First-principles data

| compound | symmetry | system | functional | remark | energy relative to the Pmmm order [meV/atom] |
|---|---|---|---|---|---|
| orthorhombic VZnHgGa | Amm2 | - | HSE06 | doubtful: it includes the strain energy of another functional's geometry | 9.955 |
| orthorhombic LaYMnRh$_{2}$ | Imm2 | - | SevenNet-l3i5 (machine-learned potential) | - | 1.015 |
| HfZr2TiN4 | C2 | - | r2SCAN+SOC | doubtful: it includes the strain energy of another functional's geometry | -6.980 |
| orthorhombic VPdPt | Fddd | - | r2SCAN+SOC | doubtful: it includes the strain energy of another functional's geometry | -11.29 |
| orthorhombic TaCoIr | Cmmm | - | MACE-MPA-0 (machine-learned potential) | - | -59.02 |
| orthorhombic TaNi$_{3}$AlGa | Pmma | - | SG4 | doubtful: it includes the strain energy of another functional's geometry | 0.895 |
| Pb4SSeTe2 | C2 | - | GFN1-xTB (tight binding) | doubtful: the cells may differ in a second way, such as a distortion that only some of them made, so their differences needn't come from the stated change | -58.81 |
| Ta4VW | P4mm | - | PBEsol | doubtful | -1.046 |
| orthorhombic PbCdSn$_{2}$TeSe$_{3}$ | Fmmm | - | HSE06 | doubtful: it includes the strain energy of another functional's geometry | 3.606 |
| tetragonal Ni$_{2}$MnFe | P4/mmm | - | MEAM (force field) | - | -8.024 |
| Cs4AuH3 | Fmmm | Fmmm order | HSE06 | - | 1.609 |
| orthorhombic ordered Mg$_{0.5}$Cd$_{0.5}$B$_{2}$ | Pmma | - | r2SCAN+D4 | doubtful: it includes the strain energy of another functional's geometry | 6.204 |
| orthorhombic Ba$_{2}$AgAuIn | Imm2 | - | TPSS | doubtful: it includes the strain energy of another functional's geometry | -2.794 |
| orthorhombic MgCd$_{3}$S$_{3}$Se | Fmmm | - | SCAN+rVV10 | doubtful: it includes the strain energy of another functional's geometry | -5.378 |
| orthorhombic Ti$_{3}$TaMn$_{4}$ | Fmmm | - | HSE06 | doubtful: it includes the strain energy of another functional's geometry | -3.332 |
| tetragonal Cr$_{2}$Ru$_{5}$Rh$_{5}$ | P4mm | P4mm order with 62% unlike pairs | MS2 | doubtful: it includes the strain energy of another functional's geometry | -8.512 |